Calculations on Co3 Ga9 Tb2 (Cmcm, orthorhombic) with GGA-PBE yield a unit cell dimension a of 12.76 angstrom, a cell length b of 7.403 angstrom and a lattice parameter c of 9.449 angstrom. Calculations on CoCu2 (I4/mmm) (+1% biaxial strain in the (110) plane) with GGA-PBEsol yield a mean atomic volume of 11.2 Å3/atom. With MACE-MPA-0 (machine-learned potential), we obtain for B4 Mn3 W3 (Amm2, orthorhombic) (+2% uniaxial deformation along [001]) a strain energy of 3.532 meV atom⁻¹ and a σ_uniaxial (tensile > 0) of 5.578 GPa. Calculations on As2 Ga3 In1 Sb2 (Pm, monoclinic) (under biaxial strain of -3% in the (001) plane, other dimensions fixed) with GGA-PBEsol yield a theoretical band gap E_g of 0.00 eV.